ωB97X-D3(BJ) gives the pre-reactive complex of the gas-phase protonolysis reaction VOCl3 + HN(CH3)2 -> VO(N(CH3)2)Cl2 + HCl (2S+1 = 1) a r_V–Cl (bond cleaved in the reaction) of 2.23 Å, a Mayer bond index of the V-Cl bond that the reaction cleaves of 0.97, a r_H–N (bond cleaved in the reaction) of 1.02 Å, a Mayer bond index of the H-N bond that the reaction cleaves of 0.94, a r_V–N (bond formed during the reaction) of 2.20 Å and a Mayer bond order of the V–N bond formed in the reaction of 0.51.